Simulation summary

Calculations on ScVTa2O8 in P2 (-1.5% biaxial strain in the (001) plane) with DFT-HSE06 yield a largest on-site spin moment of 1.851 μB. Calculations on Cd₆SSe₂Te₃ in Pmm2, orthorhombic with DFT (LDA) (remark: doubtful: it includes the strain energy of another functional's geometry) yield a formation enthalpy of -0.44 eV per atom. Calculations on ordered Ta₁.₅Nb₀.₅Ru in P1, triclinic with OFR2 (remark: doubtful: the cells may differ in a second way, such as a distortion that only some of them made, so their differences needn't come from the stated change) yield a mean density of states in a window of roughly ±0.4 eV centred on E_F of 0.745 states/eV per atom. With optB88-vdW, we obtain for hexagonal Mg₂Ni in P6₂22, hexagonal (+0.75% shear, axes [112̄0] and [11̄00]) a mean density of states in a window of roughly ±0.4 eV centred on E_F of 0.491 states/eV per atom. Calculations on WMoAs₂Br₂ in P3m1, trigonal (-2% biaxial strain parallel to (0001)) with PET-MAD-S 1.6+D3(BJ) (machine-learned potential) yield an E_strain of 11.95 meV per atom and a ⟨σ_∥⟩ (tension positive) of -4.797 GPa. Calculations on In₂AlP₂As in Cm, monoclinic with DFT-r2SCAN yield a ⟨d⟩ from the Al site to its 4 NNs of 2.412 Å. Calculations on Hf5ZrS3 in R3 with DFT-r2SCAN yield a lattice parameter a of 5.966 Å, a c of 17.06 Å, a mass density of 10.23 g/cm3 and a nearest-neighbor distance averaged over all atoms of 2.587 Å. With OFR2, we obtain for RuCo₂Ni in Cm, monoclinic (remark: doubtful: it includes the strain energy of another functional's geometry) a formation enthalpy of 0.14 eV per atom. With rVV10, we obtain for C₂₀F₁₈N₄ in P1̄, triclinic a bulk modulus B_0 of 13 GPa. With DFT-HSE06, we obtain for CsKTl2Se4 in I422 (I422 order with 100% unlike pairs) a theoretical band gap E_g of 2.02 eV. With WC, we obtain for Ba₄AsTe₃ in Pm3̄m, cubic a theoretical band gap E_g of 0.00 eV. With DFT-r2SCAN, we obtain for Ti5Ta in P-62m (-1.2% uniaxial strain along [0001]) a V/N of 17.4 Å³/atom. With r²SCAN+D3(BJ), we obtain for C₄N₅Se₃ in P1̄, triclinic a mass density of 3.369 g/cm3, a nearest-neighbor distance averaged over all atoms of 1.475 Å, a lattice parameter a of 4.269 Å, a unit-cell edge length b of 8.585 Å, a c of 10.14 Å and a ⟨d⟩ from the Se site to its 2 NNs of 1.819 Å. Calculations on ScHfGa₄ in F4̄3m, cubic with PET-OMAD-S (machine-learned potential) yield a bulk modulus B_0 of 97 GPa. Calculations on Mo₃Cd in Pm3̄n, cubic with DFT (LDA) yield a formation enthalpy of 0.28 eV per atom. With MACE-MPA-0 (machine-learned potential), we obtain for Ti₃Si₅C₈ in P3m1, trigonal a V/N of 11.5 Å³/atom. Calculations on Mo₆Co in R3̄m, rhombohedral (at a pressure of 1.5 GPa) with DFT-PBEsol yield a lattice parameter a of 4.365 Å, a c of 18.65 Å, a mass density of 10.28 g/cm3, a nearest-neighbor distance averaged over all atoms of 2.621 Å and a ⟨d⟩ from the Mo site to its 8 NNs of 2.670 Å. With DFT-PBEsol, we obtain for CaOsPtSi₂ in I4̄m2, tetragonal a formation enthalpy of -0.80 eV per atom. With DFT-PBEsol, we obtain for La₂ZrN₂Se₂ in I4/mmm, tetragonal a Debye temperature (elastic) of 377.9 K. Calculations on ordered Fe₃Ga₀.₅In₀.₅ in P4/mmm, tetragonal with DFT-PBEsol yield a V/N of 12.4 Å³/atom. Calculations on Zr₂MnRh in Immm, orthorhombic with MACE-MPA-0 (machine-learned potential) yield a Hill shear modulus of 49.40 GPa, a Young's modulus (Voigt–Reuss–Hill average) of 131.2 GPa, a largest normal-mode wavenumber at the simulation cell's Brillouin-zone center of 213.2 cm-1, a total energy with respect to the P4/mmm configuration with 33% unlike-atom pairs of 32.33 meV per atom, a Poisson's ratio (Voigt–Reuss–Hill average) of 0.328 and a polycrystalline longitudinal sound velocity of 4.853 km s⁻¹. With Tersoff (force field), we obtain for GeSi₁₃ in Cm, monoclinic (uniaxially strained by -0.8% along [010]) a V/N of 20.1 Å³/atom. With DFT-r2SCAN, we obtain for YMnCoGe2 in I-4m2 (remark: doubtful: it includes the strain energy of another functional's geometry) a formation enthalpy of -0.56 eV per atom. With DFT-HSE06, we obtain for BaAg₂AlS₄ in I4̄2m, tetragonal a V/N of 23.0 Å³/atom.